First-principles data

Within rev-vdW-DF2, an ordered monolayer of the carboxylic acid C13H10O2 (R-COOH → RCOO* + H*, R = biphenyl-4-yl, H* on a surface anion) on bare α-Al2O3(0001) (remark: not checked against measurements; a small difference, which magnifies errors) is found to have a reaction energy per added molecule (on going from 2.56 to 3.41 per nm², negative if favourable) of -3.5 eV and a reaction energy per added molecule (on going from 3.41 to 5.11 per nm², negative if favourable) of -2.5 eV.

Within PBE0-D3(BJ)//ωB97X-D3(BJ), the gas-phase dissociative electron attachment e⁻ + GaMeI2 → GaI2⁻ + CH3 (remark: not checked against measurements) is found to have a thermochemical threshold energy at 0 K of -0.20 eV.

Within rev-vdW-DF2, Si₃H₈ on the Si-terminated C49-TiSi₂(021) surface (a < c < b) (remark: an adsorbate has partly split) is found to have a zero-point energy change on adsorption of -0.03 eV, a net Bader charge on the adsorbate of -0.54 e, a work function change on adsorption (one adsorbate per 1.36 nm²) of -0.36 eV and a highest harmonic wavenumber of the adsorbate of 2162 cm-1.

Sb substitutional at the Sn site of freestanding single-layer 1T-SnSe₂ was studied in rev-vdW-DF2 (remark: a lower bound, as the guest's own compounds aren't counted; not checked against measurements), where its formation energy when neutral (Sn-rich, with Sb from solid Sb) equals 0.71 eV and its formation energy when neutral (Se-rich, with Sb from solid Sb) equals -0.10 eV.

the gas-phase reaction BCl2(NHEt) → BCl2 + NHEt was studied in ωB97M-V//PBE0-D3(BJ) (remark: not checked against measurements), where its bond dissociation enthalpy at 298 K equals 553.1 kJ/mol, its Gibbs energy of reaction at 298 K and 1 bar equals 499 kJ/mol, its Gibbs energy of reaction at 500 K and 1 bar equals 462 kJ/mol and its Gibbs energy of reaction at 700 K and 1 bar equals 424 kJ/mol.

Within LAK on r2SCAN geometries, a Zn atom (neighbours O at 1.90, 1.97, 2.03 and 2.27 Å; H at 1.85 Å; nearest metal Zn at 2.91 Å; 1.85 Å from the defect) at interstitial H (charge 0; as H on metal; nearest metals Zn at 1.7 Å, Zn at 1.9 Å, Ga at 2.9 Å, Zn at 3.6 Å and Ga at 3.7 Å) in non-crystalline Ga-Zn oxide of metal composition Ga:Zn = 1:2 (remark: a learned potential made the glass; the structure isn't a minimum in HSE06; this form is never the stable one in HSE06) is found to have a net s spin on the atom (in its PAW sphere) of -0.009 electrons, a net p spin on the atom (in its PAW sphere) of -0.005 electrons and a net d spin on the atom (in its PAW sphere) of 0.059 electrons.

free-standing TiO₂ in the rutile structure (P42/mnm, (100) slab, thickness = 6 cation layers) (clean surface) was studied in r2SCAN+rVV10 (remark: not checked against measurements), where its surface stress along the cell's 2.95 Å edge (positive if tensile) equals 1.64 N/m, its surface stress perpendicular to the cell's 2.95 Å edge (positive if tensile) equals -1.53 N/m and its magnitude of the shear surface stress along the cell's 2.95 Å edge equals 0.06 N/m.

Within RPBE-D3//r2SCAN+rVV10, SiH3(NEt2) adsorbed on hydroxylated monoclinic HfO2(-111), with 2.3 terminal OH and 2.3 bridging OH per nm² (associative (non-dissociative) adsorption at 0.76 nm⁻²) (remark: not checked against measurements) is found to have an adsorption energy (negative if bound) of -0.98 eV.

Within r2SCAN+rVV10, benzene adsorbed on Ru(0001), with a full layer of H in fcc hollows (associative (non-dissociative) adsorption at 0.99 nm⁻²) is found to have a shortest nonbonded distance from adsorbate C to surface Ru of 3.74 Å.

Within HSE06, substitutional tin (Sn_Ga) near the interface in an amorphous Al₂O₃-on-InGa₃Zn₂O₈ stack, both layers amorphous (2.2 angstroms inside the InGa₃Zn₂O₈ (amorphous) from interface 1) (remark: one site in one model; shallow levels aren't counted) is found to have a stable charge across the gap of amorphous InGa3Zn2O8 of 1 e.

Within HISS, interstitial H near the interface of amorphous SiO₂ on amorphous InGaZnO₄ (model 2) (0.4 Å from interface 2 in a-SiO₂, bonded to 1 O for q = +1 and to 1 Zn for q = -1) (remark: one site in one model; a metastable level in HSE06; the H stays a proton, with its electrons on the stack's own atoms; its depth differs with its charge; the same calculation in HSE06 missed its lab check) is found to have a transition level above valence band of amorphous InGaZnO4 (0/-1) of 2.48 eV.

Within TASK, an O vacancy with added 2 H near the interface of orthorhombic Hf0.5Zr0.5O2(100) on amorphous SiO2 (0.3 Å deep in the o-phase Hf₀.₅Zr₀.₅O₂, relative to interface 1) (remark: one site in one model; the same calculation in HSE06 missed its lab check) is found to have a transition level above valence band of orthorhombic Hf0.5Zr0.5O2 (+2/0) of 3.51 eV and a transition level above valence band of orthorhombic Hf0.5Zr0.5O2 (0/-2) of 4.38 eV.